First-principles data

Within PBEsol, Pd_6 cluster on the bare (0001) surface of θ-TaN with Ta as the outermost layer (most favorable lying-down configuration) is found to have a shortest Pd-Pd distance in the cluster of 2.86 Å, a shortest bond length to surface Ta of 2.58 Å, an overall charge state of the cluster from Bader charge analysis of -3.59 e, a net Hirshfeld spin moment of the cluster of 0.0 μ_B and an adhesion energy relative to the free cluster frozen in its supported geometry (positive = bound) of 23.89 eV.
The band of the Si-H stretch of SiH bonded to three Si (3 modes per cell) at the reacting site before the step Si-H* + SiMe3(NMe2) → Si-SiMe3* + HNMe2 on H-terminated Si(110) (one H per surface Si atom) (1.3 nm² surface cell) was studied in rev-vdW-DF2, where its harmonic freq. (intensity-weighted avg.) equals 2070 cm⁻¹.